Simulation summary

At the r2SCAN+U level, the (011) face of Mg<sub>2</sub>Mn(PO<sub>4</sub>)<sub>2</sub> [P2<sub>1</sub>/c, monoclinic] shows a surface energy γ of 0.73 J/m2.
According to r2SCAN+rVV10, the (210) surface of Sr2AlNbO6 [Fm-3m] has a surface energy γ of 1.73 J/m2.
At the r2SCAN+rVV10 level, the (0001) face of PbS<sub>2</sub> [R-3m, rhombohedral] shows a surface energy γ of 0.16 J/m2.
According to r²SCAN, the (100) face of Y<sub>2</sub>O<sub>2</sub>Te [C2/c, monoclinic] has a surface energy γ of 0.70 J/m2.
At the r2SCAN+rVV10 level, the (010) face of ZrTe<sub>5</sub> [Cmcm, orthorhombic] shows a surface energy γ of 0.14 J/m2.
At the r2SCAN+rVV10 level, the (10-11) face of MgZr<sub>2</sub> [R-3m, rhombohedral] shows a surface energy γ of 1.60 J/m2.
At the r2SCAN+rVV10 level, the (11-20) face of Bi<sub>2</sub>SeS<sub>2</sub> [R3m, rhombohedral] shows a surface energy γ of 0.57 J/m2.
At the r2SCAN+rVV10 level, the (210) face of CdBeS<sub>2</sub> [Pna2<sub>1</sub>, orthorhombic] shows a surface energy γ of 0.64 J/m2.